Crystal  Symmetry  Case  Method  Remark  Result
LaNaS4Sr2  #10  V_Sr× (site 1 of 2), 32-site supercell, all Δμ = 0 relative to the elemental phases  DFT-HSE06  doubtful: it includes the strain energy of another functional's geometry  energy of formation 7.8 eV
FePt2Ta  #139  (100) slab, 3.8 Å thin film  v2-sregTM  -  work function φ 4.9 eV
Sr2LaFeO6  Fm-3m  -  WC  not the ground state  maximum site-projected spin moment 2.406 μB
HfIr2Y  #123  Na_Hf, site fraction 1/8  DFT-r2SCAN  -  lattice constant a 3.222 angstrom; unit-cell edge length c 7.132 angstrom; ⟨d⟩ from the doped site to its 8 NNs 2.865 angstrom; relative change in volume per atom -0.776 %
AgCu8Pt3  #47  Zn_Pt (next to 12 Cu), site fraction 1/12  PET-OMat-S (machine-learned potential)  -  substitutional energy 0.1 eV
Al4CoRu5TiW  #25  -  PET-OMat-S (machine-learned potential)  -  vt (polycrystal) 3.404 km s⁻¹; θD from the mean sound velocity 471.1 K
LiMgPtSb  #216  (110) slab, 4.6 Å thin film  DFT-r2SCAN  -  nearest-neighbor distance averaged over all atoms 2.667 angstrom; film thickness measured between the outermost atomic centers 2.724 angstrom; closest atom–atom distance 2.611 angstrom
Ca2LiNTe  #123  V_Te×, periodic cell with 30 atoms  DFT-r2SCAN  -  avg. 1NN radial relaxation around the defect (+ outward, − inward) -0.034 angstrom; maximum displacement of a host atom from its unrelaxed position 0.061 angstrom
CoNiCuAl2  P3m1  neutral Co interstitial, 30-atom cell, from the pure elements  DFT-r2SCAN  -  energy of formation -1.2 eV
Ag2SnTe3  #9  -  DFT-r2SCAN  -  theoretical E_LUMO − E_HOMO 0.087 eV
Ga8In8P11Sb4Si  #156  -  DFT-HSE06  -  theoretical E_LUMO − E_HOMO 0.000 eV
OS2Sb2  #36  (100) slab, 3.9 Å thin film  DFT-PBEsol  doubtful: the cells may differ in a second way, such as a distortion that only some of them made, so their differences needn't come from the stated change  IP 5.5 eV
Sb2AsSe2  C2/m  sheet, 2 layers  HSE06+D3  -  cleavage energy Ecl 0.4 J/m2
Cu4As  I4/m  (110) surface, 12.3 Å film  DFT-r2SCAN  doubtful: it includes the strain energy of another functional's geometry  surface energy per unit area 1.4 J/m2
PdTa  #129  -  rVV10  -  average DOS within approximately ±0.2 eV of the Fermi level 0.571 states/eV per atom; mean carrier speed at the Fermi energy 4.678 10⁵ m/s
CuHfIrSc  #216  -  DFT (LDA)  -  average DOS within approximately ±0.4 eV of the Fermi level 0.661 states/eV per atom